RaP2O6 (P-31m), on the lattice of RaAs2O6 by r2SCAN+D3(BJ) => static dielectric constant 15.2
Ba2CaH6 (P-3m1) by r2SCAN meta-GGA => static dielectric constant 35.1
Ba6MgZnO8 (R32) by r2SCAN meta-GGA => static dielectric constant 25.7
CsFr2H3 (I4/mmm) by r2SCAN+D3(BJ)-ATM => static dielectric constant 9.5
AlSc2YO6 (R3) by DFT (PBEsol) => static dielectric constant 16.4
Ti3Si4C7 (R3m), +2% biaxial strain in the (10-10) plane, other dimensions held by r2SCAN meta-GGA => static dielectric constant 17.4
NbLaMg2O6 (R3) by DFT (PBEsol) => static dielectric constant 20.2
Ba3AsBr3 (Pm-3m) by DFT (PBEsol) (remark: doubtful) => static dielectric constant 13.9
BaO3 (Aea2) by r2SCAN meta-GGA => static dielectric constant 10.2
CdCaBaSe3 (Cmcm) by r2SCAN meta-GGA => static dielectric constant 13.5
CaCu2SiS4 (I-42m) by r2SCAN meta-GGA => static dielectric constant 9.9
Al2S2Se (Imm2) by DFT (PBEsol) (remark: doubtful) => static dielectric constant 8.7
CdLiPO4 (I-4) by r2SCAN meta-GGA => static dielectric constant 6.0
ZnCdMg2Te4 (P-42m) by r2SCAN meta-GGA => static dielectric constant 8.9
Sr3Se2Te (P-3m1) by DFT (PBEsol) => static dielectric constant 11.7
TaLaBa2O6 (R-3) by DFT (PBEsol) => static dielectric constant 51.3 [experiment: Ba(La0.5Ta0.5)O3 (alloy): static permittivity = 37 (ceramic, microwave frequency)]
Ba4SiGeS4Se4 (Pm), +0.75% uniaxial strain along [010] by r2SCAN meta-GGA => static dielectric constant 11.9
diamond (carbon), +3% biaxial strain in the (110) plane by DFT (PBEsol) => static dielectric constant 6.0 [experiment: unstrained C (cubic, Fd-3m): static permittivity = 5.7]
SnAlAgS4 (I-4), +1.6% biaxial strain in the (001) plane by r2SCAN meta-GGA => static dielectric constant 8.4
Ti2HgZnO6 (R3), +2.4% uniaxial strain along [0001] by DFT (PBEsol) => static dielectric constant 31.6
SrHe2TiF6 (Fm-3m), on the lattice of CaHe2TiF6 by DFT-LDA => static dielectric constant 6.8
Mg2AlNO2 (Cmc21) by r2SCAN+D3(BJ) => static dielectric constant 6.6
ZrCu4S4 (I-42m), +0.8% biaxial strain in the (110) plane by r2SCAN meta-GGA => static dielectric constant 9.7
CdPbSrO2Cl2 (Cm) by DFT (PBEsol) => static dielectric constant 15.0
LuCsSe2 (P63/mmc) by r2SCAN+D3(BJ)-ATM => static dielectric constant 11.3
K3ClBr2 (P-3m1), at 2 GPa by DFT (PBEsol) => static dielectric constant 4.6
PtNaPS2O2 (Ima2) by DFT (PBEsol) => static dielectric constant 6.7
Cs4ZnSb2 (R-3m) by DFT (PBEsol) (remark: doubtful) => static dielectric constant 8.7
RbScC2S4O2 (P-1) by r2SCAN meta-GGA => static dielectric constant 9.7
α-bismuth sesquioxide (P21/c) by r2SCAN meta-GGA => static dielectric constant 31.8 [experiment: static permittivity = 18.2 (298 K, at 2 MHz)]
AlNaRbCsH6 (F-43m) by r2SCAN meta-GGA => static dielectric constant 8.3
TaLa3O7 (Cmcm), on the lattice of Y3TaO7 by r2SCAN meta-GGA => static dielectric constant 19.9